{"formula": "reaction Ni(CO)* → Ni* + CO* on Ni-terminated δ-Ni2Si(100) (axes b < a < c) precovered with 5.7 CO per nm²", "case": "lateral cell area: 1.05 nm²", "xc": "r2SCAN+rVV10//rev-vdW-DF2", "remark": "the same calculation in rev-vdW-DF2 missed its lab check on clean surfaces' barriers; the surface itself rearranges; no saddle, and the path may rise further", "peak energy of the proposed reaction pathway with respect to the adsorbed reactant [eV]": 0.98}
{"formula": "the reaction IrCl(CO)3* → Ir(CO)3* + Cl* on Ir(111) precovered with 5.8 CH3 per nm²", "case": "1.03 nm² cell", "xc": "rev-vdW-DF2", "remark": "this method missed its lab check on clean surfaces' barriers; an adsorbed state may be short-lived; no saddle, as the path falls straight to the products", "peak energy of the proposed reaction pathway with respect to the adsorbed reactant [eV]": 0.13}